[r²SCAN] Sn4SiS4Se6 in P3m1: mean electron mass = 0.55 electron masses
[GGA-PBEsol] AsInPbCl6 in P312, with the lattice vectors of ScInPbCl6 (remark: doubtful): mean electron mass = 0.52 electron masses